Calculated properties

NaAgTiSe₃ [#162]; r²SCAN+rVV10; formation energy -0.98 eV per atom
BePdSe₂ [#131], (001) facet; r2SCAN; surface energy 0.71 J/m²
CsRbIr2Ta2O12 [Imm2]; r2SCAN; volume 15.3 Å³ per atom
Cd₃Be₁₁Te₁₄ [#115]; HSE06; calculated band gap 2.30 eV
Ba3PbNiCrRe2O12 [R3m]; r2SCAN; bulk modulus 160 GPa
K₂NaTlZn₆O₈ [#4], temperature: 300; Boltzmann equation in r²SCAN; mean lattice thermal conductivity at 300 K by the Boltzmann equation in r2SCAN 1.11 W/(m K); lattice thermal conductivity in its worst direction at 300 K by the Boltzmann equation in r2SCAN 0.83 W/(m K); ratio of the best direction's lattice thermal conductivity to the worst's at 300 K by the Boltzmann equation in r2SCAN 1.67; mean width of the phonons, as a share of their frequency, in r2SCAN at 300 K 4.1 %; share of the lattice thermal conductivity that is tunnelling between modes in r2SCAN at 300 K 42 %
CuAu-I ordered InGaAs2 [P-4m2]; TASK; calculated excess of the least direct gap over the band gap in TASK 0.00 eV
CaB₂C₁₄ [#42]; r²SCAN, Reuss's bound at 300 K; Reuss bulk modulus at 300 K by r2SCAN 32.9 GPa
SbAsS₃ [#36]; rev-vdW-DF2; magnetic moment 0.00 μB per atom
GdMnCoCu3 [Amm2], (100) surface; r2SCAN; surface energy 1.68 J/m²
Ba₃SiO [#140]; r2SCAN; density 4.91 g/cm³; energy above competing phases 11 meV/atom; cohesive energy 4.11 eV/atom
TbB3O6 [P1]; r2SCAN (remark: 4f moments left out); magnetic moment 0.00 μB per atom
MgAl₃ [#221]; r2SCAN; spin polarisation of the current, negative for the minority spin 0.00 %; lowest plasma frequency of any direction 9.84 eV; highest plasma frequency of any direction 9.84 eV; resistivity times mean free path 7.2 10⁻¹⁶ Ω m²; resistivity times mean free path, along the best axis 7.2 10⁻¹⁶ Ω m²; resistivity times mean free path, along the worst axis 7.2 10⁻¹⁶ Ω m²
Cu₆HfTaTe₇I [#160], temperature: 300, bands: hse06, carriers: electrons, doping: 19; phonons at Γ and the response to a field (r²SCAN); static permittivity, as AMSET was given it 8.2; polar phonon's effective energy 14 meV
ordered Sn₀.₂₅Ge₀.₅Si₀.₂₅ [#122]; HSE06; lattice thermal conductivity along a at 300 K by the Boltzmann equation in HSE06 31.46 W/(m K); lattice thermal conductivity along b at 300 K by the Boltzmann equation in HSE06 31.46 W/(m K); lattice thermal conductivity along c at 300 K by the Boltzmann equation in HSE06 27.20 W/(m K); free path beyond which half of the heat is carried at 300 K by the Boltzmann equation in HSE06 450.1 nm; mean lattice thermal conductivity with one isotope of each element at 300 K by the Boltzmann equation in HSE06 34.40 W/(m K); share of the heat-carrying phonons' scattering that is by four-phonon collisions at 300 K by the Boltzmann equation in HSE06 8.2 %
TiSnO₄ [#29]; r2SCAN; density 5.46 g/cm³; cohesive energy 5.76 eV/atom
Cs₄BaSr₃As₄O₁₂ [#146]; r2SCAN; density 4.26 g/cm³; energy above competing phases 27 meV/atom; cohesive energy 4.48 eV/atom
Hf4CN3 [Cmmm]; r2SCAN; formation energy -1.74 eV per atom
CaNi2O4 [Pnma]; r2SCAN; formation energy -1.73 eV per atom
Ti₂B₂N [#166]; r2SCAN; volume 8.9 Å³ per atom
(Se4)(SO3F)2 [C2/m]; HSE06+D3; calculated band gap 1.61 eV
RhIr₂Sn₃ [#38], spin-orbit: if heavy; the Boltzmann equation for a metal (r²SCAN, scaled by Ziman's formula, with PBEsol's spin-orbit correction); phonon-limited resistivity at 77 K by Ziman's formula in r2SCAN, with any correction for spin-orbit coupling 1.25 μΩ cm
CdInPSe [#160]; r2SCAN; volume 27.2 Å³ per atom
(SF₃)(BF₄) [#198]; r²SCAN+rVV10; formation energy -2.37 eV per atom; vs expt.: (SF3)(BF4) (phase not stated): formation enthalpy -2025 kJ/mol (298 K)